With SOGGA, we obtain for RuAgKF₆ [P312] a maximum local spin moment of 1.493 μB. With r²SCAN+rVV10, we obtain for a neutral H interstitial (Hᵢ) in ScK₂CsP₂O₈ [P-3m1] (28 atoms/cell) a maximum local spin moment of 0.384 μB. Calculations on a (100) film of EuTiO3Cl (about 9 Å thick) with vdW-DF2 yield a maximum local spin moment of 6.001 μB. Calculations on graţianite (Bi₂MnS₄) with MS1 (remark: not the ground state) yield a maximum local spin moment of 4.435 μB. Calculations on the (010) facet of CrLiGe₂O₆ [C2/c] (8.5 Å thick film) with DFT (r2SCAN) yield a maximum local spin moment of 2.541 μB. Calculations on the (010) surface of PbCuF4 [C2/m] (5.7 Å film) with DFT-PBEsol yield a maximum local spin moment of 0.684 μB. With hybrid DFT (HSE06), we obtain for the (11-20) facet of CuGdO₂ [R-3m] (7.2 Å thick film) a maximum local spin moment of 6.911 μB. Calculations on an Y-on-Ca substitution (Y(Ca)) in Al₂Ca₂O₅ [Ima2] (1 of 8 replaced) with DFT-PBEsol (remark: doubtful: the result may have an error that comes from the set-up or the analysis) yield a maximum local spin moment of 0.051 μB. With DFT (LDA), we obtain for CoRhTi₄ [P4/mmm] (remark: doubtful) a maximum local spin moment of 0.001 μB. With r²SCAN+rVV10, we obtain for RbNiC2N2Br [I4/mmm] a maximum local spin moment of 1.605 μB. With DFT-PBEsol, we obtain for VMn₂PO₇ [Cm] a maximum local spin moment of 3.983 μB. With DFT (LDA), we obtain for the (111) surface of UAl3 [Pm-3m] (12.2 Å film) (remark: not the ground state) a maximum local spin moment of 2.092 μB.